First-principles data

Task: estimate the optB86b-vdW result for a neutral Rh-on-P antisite in BaRh2P2 in I4/mmm (25-atom cell).
Answer: density of states N(E) averaged over approximately EF ± 0.4 eV 0.433 states/eV per atom

Task: estimate the hybrid DFT (HSE06) result for substitutional Sn on the Ti site (Sn_Ti) (next to 2 C and 4 N) in TiHfCN in Pmm2 (substitution level 1/8).
Answer: density of states N(E) averaged over approximately EF ± 0.4 eV 0.206 states/eV per atom

Task: estimate the DFT (r2SCAN) result for Pt8In2P in P4/mmm.
Answer: density of states N(E) averaged over approximately EF ± 0.4 eV 0.441 states/eV per atom

Task: estimate the r2SCAN+SOC result for neutral Cu on the Zn site (Cu_Zn) (site 1 of 3) in MgLa2Cu3Zn4 in P-4m2 (40 atoms/cell).
Answer: density of states N(E) averaged over approximately EF ± 0.4 eV 0.678 states/eV per atom

Q: What does DFT (LDA) give for ZrTiAg in P4/nmm?
A: The density of states N(E) averaged over approximately EF ± 0.4 eV is 0.887 states/eV per atom.

Task: estimate the r2SCAN+rVV10 result for substitutional Cu on the Ni site (Cu_Ni) (next to 3 Ga, 1 La, 3 Ni and 3 Y) in LaYNi4Ga2 in P-6m2 (substitution level 1/16).
Answer: density of states N(E) averaged over approximately EF ± 0.4 eV 0.597 states/eV per atom

Q: What does r2SCAN+rVV10 give for TiFe4In in F-43m (remark: doubtful)?
A: The density of states N(E) averaged over approximately EF ± 0.4 eV is 0.765 states/eV per atom, the spin polarization ratio near the Fermi energy is -32.32 % and the largest local magnetic moment (spin contribution) is 2.435 μB.

Task: estimate the HISS result for CaPdGa2Si in C2.
Answer: density of states N(E) averaged over approximately EF ± 0.4 eV 0.228 states/eV per atom

Q: What does hybrid DFT (HSE06) give for Co substituting for Pd (14-fold site) in Pd3B in Pnma (1 in 24)?
A: The density of states N(E) averaged over approximately EF ± 0.4 eV is 0.283 states/eV per atom, the spin polarization ratio near the Fermi energy is -2.49 %, the M_tot per cell is 2.062 μB and the largest local magnetic moment (spin contribution) is 2.080 μB.

Q: What does DFT (LDA) give for substitutional Se on the Te site (Se_Te) (site 3 of 3) in ZrTe3 in P2_1/m (substitution level 1/24)?
A: The density of states N(E) averaged over approximately EF ± 0.4 eV is 0.337 states/eV per atom.

Q: What does MS-PBEl give for a neutral N interstitial defect (N_i) in Ca3Ag2Al9 in C2/m (28 atoms/cell)?
A: The density of states N(E) averaged over approximately EF ± 0.4 eV is 0.249 states/eV per atom.

Q: What does r2SCAN+rVV10 give for substitutional Ni on the Cu site (Ni_Cu) (14-fold site) in Cu17In2 in R-3m (substitution level 1/34)?
A: The density of states N(E) averaged over approximately EF ± 0.4 eV is 0.347 states/eV per atom.

Task: estimate the hybrid DFT (HSE06) result for a neutral In vacancy (V_In) (9-fold site) in La3NiIn5 in P31m (27 atoms/cell).
Answer: density of states N(E) averaged over approximately EF ± 0.4 eV 0.388 states/eV per atom

Task: estimate the vdW-DF-cx result for Hf2FeSi2 in C2/m.
Answer: density of states N(E) averaged over approximately EF ± 0.4 eV 0.563 states/eV per atom

Task: estimate the OFR2 result for neutral La on the Pt site (La_Pt) in LaPt in Cmcm (24 atoms/cell).
Answer: density of states N(E) averaged over approximately EF ± 0.4 eV 0.781 states/eV per atom

Task: estimate the DFT (PBEsol) result for majindeite (Mg2Mo3O8) (remark: doubtful: a label or description may not fit the structure that was computed).
Answer: density of states N(E) averaged over approximately EF ± 0.4 eV 0.078 states/eV per atom

Task: estimate the hybrid DFT (HSE06) result for substitutional Sc on the Nb site (Sc_Nb) in Nb2GaC MAX phase (substitution level 1/16).
Answer: density of states N(E) averaged over approximately EF ± 0.4 eV 0.313 states/eV per atom

Q: What does DFT (PBEsol) give for substitutional In on the Zn site (In_Zn) in FrZnAs in P-6m2 (substitution level 1/12)?
A: The density of states N(E) averaged over approximately EF ± 0.4 eV is 0.226 states/eV per atom.

Q: What does DFT (PBEsol) give for substitutional Cr (Cr_Ta) in Ta in Im-3m (substitution level 1/32)?
A: The density of states N(E) averaged over approximately EF ± 0.4 eV is 1.251 states/eV per atom.

Q: What does hybrid DFT (HSE06) give for Pd substituting for Al in Mn2AlB2 MAB phase in Cmmm (1 in 5)?
A: The density of states N(E) averaged over approximately EF ± 0.4 eV is 0.189 states/eV per atom, the spin polarization ratio near the Fermi energy is -8.32 %, the M_tot per cell is 32.42 μB and the largest local magnetic moment (spin contribution) is 3.455 μB.

Q: What does GFN1-xTB (tight binding) give for Zr substituting for Nb in Nb3S4 in P63/m (1 in 12)?
A: The density of states N(E) averaged over approximately EF ± 0.4 eV is 0.878 states/eV per atom.

Task: estimate the DFT (PBEsol) result for Sr2Pd (001) in Pnma (19.3 Å thick film).
Answer: density of states N(E) averaged over approximately EF ± 0.4 eV 0.549 states/eV per atom

Q: What does LAK give for CaPdAl2Ge in Fmm2?
A: The density of states N(E) averaged over approximately EF ± 0.4 eV is 0.221 states/eV per atom.

Q: What does r2SCAN+rVV10 give for substitutional Cu on the Au site (Cu_Au) in HfAuIn in P-6m2 (substitution level 1/12) (remark: doubtful)?
A: The density of states N(E) averaged over approximately EF ± 0.4 eV is 0.442 states/eV per atom.